When ordered HfGe0.5Si0.5O4 (I-4) is calculated with DFT-PBE, the formation enthalpy is -2.8 eV/atom.
We ran HSE06@PBE on ordered Mg0.5Hg0.5Se (R3m) and found that its computed band gap is 1.0 eV.